Formula	Symmetry	Method	Remark	Magnetic moment per atom [μB/atom]	experiment
B2 HfRu	-	RPBE	-	0.00	-
CuB2O4	I-42d	BLYP	in its own antiferromagnetic order	0.00	-
orthorhombic NdFeO3	-	rVV10	in its own antiferromagnetic order; 4f moments left out	0.00	-
LiEuPSe4	#40	r2SCAN+rVV10	in its own antiferromagnetic order	0.00	-
Heusler Rh2MnSn	-	r2SCAN+D4	-	1.25	saturation moment per atom 0.775 μB (Heusler, 5 K)
NaCrSi2O6	#15	rev-vdW-DF2	in its own antiferromagnetic order	0.00	-
D8m Mo5Si3	-	HSE06+D3	-	0.00	-
filled skutterudite CeFe4P12	-	revPBE+D3	-	0.00	-
cubic Laves phase CePt2	-	revPBE	-	0.28	-
pyrite-type RhSe2	-	r2SCAN0	-	0.33	-
rock-salt YbAs	-	r2SCAN+D4	in its own antiferromagnetic order	0.00	-
Ni2NbAl	Fm-3m	LAK	-	0.00	-
CuV2S4	Fd-3m	LDA	in its own antiferromagnetic order	0.00	-
monoclinic NaNiO2	-	AM05	in its own antiferromagnetic order	0.00	-
monoclinic WO2	-	revTPSS	-	0.00	-
HfMo2	#227	LAK	-	0.00	-
BaGd2ZnO5	#62	r2SCAN0	in its own antiferromagnetic order	0.00	-
ZnCr2O4	#227	r2SCAN0	in its own antiferromagnetic order	0.00	-
Ba2GdInSe5	#36	r2SCANh	in its own antiferromagnetic order	0.00	-
GdAg2	I4/mmm	r2SCAN+D4	in its own antiferromagnetic order	0.00	-
Cr2(SO4)3	R-3	r2SCAN+rVV10	in its own antiferromagnetic order	0.00	-
USi3	#221	PBE	-	0.00	-
D022 VNi3	I4/mmm	HSE06	-	0.00	-
EuBiW2O9	Pnma	B3LYP	-	0.46	-